r²SCAN run on elemental silicon in Fd-3m, C_Si at the 90° Shockley partial, Burgers vector 1/6⟨112⟩, line along ⟨110⟩, glide plane (111), core structure: glide set, with the single-period reconstruction, one defect per 15.4 Å of line (remark: this method missed its lab check) finished: binding energy to the dislocation (positive = attractive) at a Fermi level 0.08 eV above the VBM = 0.94 eV, binding energy to the dislocation (positive = attractive) at a Fermi level 0.59 eV above the VBM = 0.94 eV
RPBE on PBEsol geometries run on metallic silver in Fm-3m, Ag-site Si impurity at the edge dislocation (b = 1/2⟨110⟩), Burgers vector 1/2⟨110⟩, line along ⟨112⟩, glide plane (111), one defect per 9.9 Å of line (remark: the same calculation in r2SCAN missed its lab check) finished: defect–dislocation binding energy, positive for attraction = 0.24 eV
dielectric-dependent r²SCAN hybrid on r²SCAN geometries run on gallium monoarsenide in F-43m, zinc on the gallium sublattice at the Ga-core 30° Shockley partial dislocation, Burgers vector 1/6⟨112⟩, line along ⟨110⟩, glide plane (111), core structure: glide set, with its core atoms paired along the line, one defect per 16.0 Å of line (remark: the same calculation in r2SCAN missed its lab check in Si; includes the potential of a charged line, which depends on the cell) finished: segregation energy from the bulk (charge state -1) to the dislocation core (charge state +1), Fermi level at mid-gap, sign chosen so that positive means attraction = 0.23 eV
r²SCAN on PBEsol geometries run on wolfram in Im-3m, platinum replacing tungsten at the pure screw (1/2)⟨111⟩ dislocation, Burgers vector 1/2⟨111⟩, line along ⟨111⟩, one defect per 8.2 Å of line (remark: this method missed its lab check) finished: defect–dislocation binding energy, positive for attraction = 1.37 eV
HSE06 on r²SCAN geometries run on indium monophosphide in F-43m, Li interstitial at the In-core Lomer dislocation, Burgers vector 1/2⟨110⟩, line along ⟨110⟩, glide plane (001), core structure: 5/7 ring, one defect per 16.7 Å of line (remark: the same calculation in r2SCAN missed its lab check in Si; includes the potential of a charged line, which depends on the cell; the crystal between the cell's cores is strongly sheared) finished: Eb to the dislocation (q = +1, Eb > 0 attractive) = 0.50 eV
PBEsol run on Ta in Im-3m, Ge on Ta's site at the 1/2⟨111⟩ screw dislocation, Burgers vector 1/2⟨111⟩, line along ⟨111⟩, one defect per 8.5 Å of line (remark: the same calculation in r2SCAN missed its lab check) finished: defect–dislocation binding energy, positive for attraction = 0.44 eV
PBEsol run on iridium in Fm-3m, V_Ir at a 60° dislocation with Burgers vector 1/2⟨110⟩, Burgers vector 1/2⟨110⟩, line along ⟨110⟩, glide plane (111), one defect per 8.1 Å of line (remark: the same calculation in r2SCAN missed its lab check in other metals) finished: defect–dislocation binding energy, positive for attraction = 1.01 eV
HSE06 on r²SCAN geometries run on germanium in Fd-3m, Cu_Ge at the 30° Shockley partial, Burgers vector 1/6⟨112⟩, line along ⟨110⟩, glide plane (111), core structure: glide set, with its core atoms paired along the line, one defect per 16.1 Å of line (remark: the same calculation in r2SCAN missed its lab check in Si; an electronic state is unsure) finished: segregation energy from the bulk (charge state -2) to the dislocation core (charge state -1), Fermi level at mid-gap, sign chosen so that positive means attraction = 1.18 eV, Eb to the dislocation (q = -1, Eb > 0 attractive) = 1.21 eV